Simulation summary

r2SCAN + spin-orbit coupling run on LaCuZnP2 (P3m1) (remark: The undoped crystal's own electrons and holes change the coefficient by 10 μV/K or more up to 10¹⁸ per cm³ at 300 K, up to 10¹⁹ at 600 K and up to 10²⁰ at 900 K, and the second set's often at heavier doping and lower temperature too. Those values, of which some even have their sign reversed, hang on the gap, and on giving electrons and holes the same relaxation time. r2SCAN usually makes a gap too narrow. HSE06 gives these bands a gap of 0.48 eV) finished: undoped conductivity over relaxation time (a, 300 K) = 0.023 ×10¹⁸ per Ω m s, undoped conductivity over relaxation time (a, 600 K) = 0.72 ×10¹⁸ per Ω m s, undoped conductivity over relaxation time (a, 900 K) = 2.9 ×10¹⁸ per Ω m s, undoped conductivity over relaxation time (c, 300 K) = 0.023 ×10¹⁸ per Ω m s, undoped conductivity over relaxation time (c, 600 K) = 0.71 ×10¹⁸ per Ω m s, undoped conductivity over relaxation time (c, 900 K) = 2.8 ×10¹⁸ per Ω m s
DFT-r2SCAN run on aluminium orthophosphate (P2₁, No. 4) (remark: signs depend on the cell's orientation) finished: Pockels coefficient (r12) = 0.23 pm/V, Pockels coefficient (r41) = -0.20 pm/V, Pockels coefficient (r52) = -0.17 pm/V, Pockels coefficient (r63) = -0.14 pm/V, Pockels coefficient (r43) = 0.12 pm/V, Pockels coefficient (r61) = 0.09 pm/V